DFT results

## orthorhombic ordered CaMgAu2Al0.5Ga0.5 (C222), -4.5% biaxial strain in the (010) plane
DFT (r2SCAN) results
longest Al bond length in the first coordination shell: 2.828 Å
out-of-plane strain ε_⊥ for the (010) orientation: 4.667 %

## trigonal Ta2TiCo9 (P-3m1), -1.5% biaxial strain in the (0001) plane
DFT (r2SCAN) results
computed E_gap: 0.00 eV

## cubic BaRaCaSeO6 (F-43m)
DFT (r2SCAN) results
remark: doubtful
directionally averaged hole effective mass (harmonic mean): 1.970 mₑ

## orthorhombic ordered AlP0.75Sb0.25 (Amm2)
hybrid DFT (HSE06) results
average volume per atom: 22.5 A^3/atom

## trigonal BaSi2 (P-3m1), -2.4% uniaxial strain along [11-20]
DFT (LDA) results
mean density of states in a window of roughly ±0.2 eV centred on E_F: 0.343 states/eV per atom
average band velocity magnitude at E_F: 6.052 10⁵ m/s
strain energy per atom: 3.999 meV/atom
uniaxial stress σ (positive in tension): -2.382 GPa

## rhombohedral Mg2CdSnS4 (R3m)
DFT-PBEsol results
computed E_g (direct): 1.502 eV

## rhombohedral WSTe (R3m), at 1 GPa
rev-vdW-DF2 results
average volume per atom: 21.0 A^3/atom

## tetragonal LuAsTe (P4/nmm)
DFT (r2SCAN) results
mean density of states in a window of roughly ±0.2 eV centred on E_F: 0.331 states/eV per atom